Simulation summary

Within r2SCAN on r2SCAN+rVV10 geometries, an O atom (bonded to C, and to Hf of the surface) of intact adsorbed benzaldehyde on hydroxylated monoclinic HfO2(-111) surface (2.3 terminal OH/nm², 2.3 bridging OH/nm²) (areal coverage of 0.76 per square nanometer) is found to have a Bader charge of O (ground state) of -1.20 e, a Bader charge of O (with the core hole, counting its charge) of -0.73 e and an adsorbate's gain of Bader electrons with the core hole (which overstates the charge transfer) of 0.15.

Interstitial silicon (Si_i) in quartz (SiO2) [#154] (charge state +4) was studied in r²SCAN, where its Bader charge of O (mean over 4 atoms 3.8 Å from the defect's centre) equals -1.65 e, its Bader charge of Si (one atom 4.4 Å from the defect's centre) equals 3.22 e and its Bader charge of Si (mean over 2 atoms 4.9 Å from the defect's centre) equals 3.21 e.

Within r²SCAN, interstitial H in anatase TiO2 [I41/amd] (charge +1) is found to have a Bader charge of O (one atom 4.4 Å from the defect's centre) of -1.15 e and a Bader charge of Ti (mean over 2 atoms 4.6 Å from the defect's centre) of 2.33 e.

A silver-for-hafnium substitution (Ag_Hf) in HfZrO4 [#7] (polar orthorhombic phase, Hf and Zr in alternate (001) planes, charge -3, atom: O with 2 Zr at 2.09 to 2.11 Å, 1 Hf at 2.15 Å and 1 Ag at 2.32 Å, 2.3 Å from the defect) was studied in r²SCAN, where its Bader charge of O (ground state) equals -1.28 e and its change in the Bader charge of O (from the perfect crystal) equals 0.06 e.

A magnesium–zinc defect pair (Mg_Zn–Zn_Ga) in InGaZnO4 [#10] (Ga/Zn row ordering, q = -1) was studied in r²SCAN, where its Bader charge of O (one atom 2.8 Å from the defect's centre, the higher in value of 2 sorts there) equals -1.30 e, its Bader charge of Ga (mean over 2 atoms 2.8 Å from the defect's centre) equals 1.92 e, its Bader charge of Zn (mean over 2 atoms 2.8 Å from the defect's centre) equals 1.33 e, its Bader charge of O (mean over 2 atoms 3.4 Å from the defect's centre) equals -1.31 e, its Bader charge of Zn (one atom 3.7 Å from the defect's centre) equals 1.32 e and its Bader charge of Zn (one atom 4.4 Å from the defect's centre) equals 1.33 e.

A gallium–vacancy defect pair (Ga_Al–V_Al) in sapphire (Al2O3) (charge -3, atom: O with 2 Al at 1.76 to 1.83 Å and 1 Ga at 1.80 Å, 1.8 Å from the defect) was studied in r²SCAN, where its Bader charge of O (ground state) equals -1.52 e and its change in the Bader charge of O (from the perfect crystal) equals 0.16 e.

Within r2SCAN on r2SCAN+rVV10 geometries, a surface O atom (bonded to 3 La, and to Mo of the adsorbate; 0.7 Å below the adsorbate-free surface's top heavy atom) beside the adsorbed product of the step O-H* + MoO2Cl2 → O-MoO2Cl* + HCl on hydroxylated hexagonal La2O3(0001), with 10.0 OH per nm² (coverage 0.83 per nm²) (remark: one of several forms of this termination; the surface is metastable, as it has a lower form; the product may have lower forms; a little less sure, as it converged slowly) is found to have a Bader charge of O (with the core hole, counting its charge) of -0.73 e.